rutile SnO2 (P42/mnm), -0.75% uniaxial strain along [100]; rigid-ion Morse (force field); min. optical phonon freq. at Γ (imag. as negative) 170.0 cm⁻¹
PbSi3C4 (Pmm2); PET-MAD-S 1.6 (machine-learned potential) (remark: without LO-TO splitting); ω_max(Γ) 853 cm⁻¹
Li2TaNbO6 (R-3), at 6 GPa; HSE06@PBE; calculated band gap Eg 4.8 eV
NaAgO (F-43m), -1% biaxial strain in the (001) plane; PBEsol (remark: without LO-TO splitting); ω_max(Γ) 255 cm⁻¹